- NaYBi<sub>6</sub> (space group P4/mmm, tetragonal), ε_[001] = +2.25%, uniaxial: PET-OMAD-S (machine-learned potential) E(ε) − E(0) 0.953 meV/atom, uniaxial stress (+ tensile, − compressive) 0.470 GPa
- SnPb3O4 (space group I4mm), +2.4% biaxial strain in the (001) plane: rev-vdW-DF2 E(ε) − E(0) 7.632 meV/atom, average in-plane normal stress (+ tensile, − compressive) 2.575 GPa
- SnWO<sub>5</sub> (space group Pmn2<sub>1</sub>, orthorhombic), uniaxially strained by +2.4% along [001], zero transverse strain: PET-OMAD-S (machine-learned potential) E(ε) − E(0) 5.019 meV/atom, uniaxial stress (+ tensile, − compressive) 4.580 GPa
- MgPbZr<sub>2</sub>S<sub>6</sub> (space group Pmm2, orthorhombic), +1% biaxial strain in (100), no Poisson relaxation: PBEsol E(ε) − E(0) 1.476 meV/atom, average in-plane normal stress (+ tensile, − compressive) 0.854 GPa